Computed values

Al6PAs3Sb2 (Pmm2, no. 25), -2.4% uniaxial strain along [010] by DFT (LDA) => volume per atom 23.7 A^3/atom
InCuNi (P3m1, no. 156) by DFT-PBE => volume per atom 14.7 A^3/atom
GaSc2N3 (P-3m1, no. 164), on the lattice of Sc2InN3 by DFT-PBE => static dielectric constant 140.6
CdFeOS (R3m), -0.5% uniaxial strain along [0001] by PET-OMat-S (machine-learned potential) (remark: doubtful: it relaxed to a cell whose proportions differ from the given one's by over 8%) => strain energy 0.167 meV/atom, tension-positive uniaxial stress -0.643 GPa
Sn5Ge3O8 (Cm) by DFT (LDA) (remark: doubtful: it includes the strain energy of another functional's geometry) => E_form -1.36 eV/atom
Fe2Mn2N (Cmmm, no. 65), -1.5% uniaxial strain along [001] by PET-OMat-S (machine-learned potential) => volume per atom 10.3 A^3/atom
ScVGe4 (F222), +1% biaxial strain in the (010) plane, other dimensions held by DFT (LDA) => computed energy gap 0.00 eV
Cu2AgCo (P2/m, no. 10) by DFT-PBE => volume per atom 13.3 A^3/atom
Ca3O2Se (P-3m1) by DFT-r2SCAN => computed direct band gap 2.256 eV
kesterite SnZnCu2Se4, +2.4% biaxial strain in the (001) plane, other dimensions held by PET-MAD-S 1.6 (machine-learned potential) => strain energy 10.17 meV/atom, half-trace of the in-plane stress tensor (compression negative) 2.784 GPa
Sr4Sb2O (I4/mmm, no. 139), on the lattice of Sr4As2O by DFT-PBE => mean nearest-neighbour (NN) spacing 2.743 angstrom, mean distance between the antimony site and the 9 closest atoms 3.390 angstrom
TiNbBa2O6 (P4/mmm, no. 123), +2.25% shear strain between [100] and [001] by DFT-PBEsol => lowest ω_opt(Γ) (< 0 if imaginary) 95.79 cm^-1